Simulation summary

Q: What does PBEsol ΔSCF on r2SCAN+rVV10 geometries give for a surface Hf atom (bonded to 5 O, and to Cl of the adsorbate; 1.7 Å below the adsorbate-free surface's top heavy atom) beside reacted HCl (split into Cl (on Hf) and H (on O)) on bare non-crystalline HfO2 (adsorbed at an areal density of 0.84/nm²) (remark: its lab check passed, but had no case like this; one small patch, and a learned potential made the glass; other products may be lower; less sure for a transition metal in a compound)?
A: The ΔBE(Hf 4f7/2) vs. the substrate peak is 0.28 eV.